DFT-LDA predicts that PtBiSe [Pmn21] (remark: doubtful: the average over energy may be far from the value at the Fermi level itself, and can even change the other way) has a density of states N(E) averaged over approximately EF ± 0.4 eV of 0.451 states/eV per atom.
GGA-PBEsol gives YTiCu3Pd3 [Pm] a density of states N(E) averaged over approximately EF ± 0.4 eV of 0.564 states/eV per atom.
r2SCAN+rVV10 gives CoRh2Pd12 [C2/m] (remark: doubtful: the cells may be in different spin or electronic states, so their differences needn't come from the stated change) a density of states N(E) averaged over approximately EF ± 0.4 eV of 1.158 states/eV per atom.
GGA-PBEsol predicts that the Sc5HfN4(100) surface [C2/m] (d_slab = 13.4 Å) has a vacuum work function of 2.8 eV.
HSE gives a neutral F vacancy defect (site 4 of 4) in TlCdZrF7 [Cmcm] (40-atom host supercell, chemical potentials taken from the elemental phases) (remark: doubtful: it includes the strain energy of another functional's geometry) a formation energy E_f of 5.4 eV.
M08-SO predicts that a neutral As vacancy defect (site 2 of 3) in GaAl6P4As3 [R3m] (calculated in a cell of 42 atoms) (remark: doubtful) has a total spin moment ms of the cell of 1 μB.
r2SCAN+SOC predicts that the UReB4(010) surface [Cmmm] (d_slab = 4.6 Å) has a calculated electronic band gap of 0.0 eV.
r²SCAN predicts that Ti2TaNb8 [C2/m] has a volume per atom of 18 A^3/atom.
MACE-MPA-0 (machine-learned potential) predicts that LiLuS2 [I41/amd] has a lowest Γ-point phonon frequency excluding acoustic modes (imaginary reported as negative) of 74.75 cm⁻¹.
r²SCAN predicts that a (110) film of MgScRhPd (slab thickness of about 11 Å) has a vacuum work function of 4.0 eV.
GGA-PBEsol gives Ta substituting for Sn in D019 Ti3Sn [P63/mmc] (1 in 6) a density of states N(E) averaged over approximately EF ± 0.4 eV of 1.202 states/eV per atom.
GGA-PBEsol predicts that the (10-10) surface of Nb2IrCo3 [P63/mmc] (8.2 Å film) has a density of states N(E) averaged over approximately EF ± 0.2 eV of 1.280 states/eV per atom.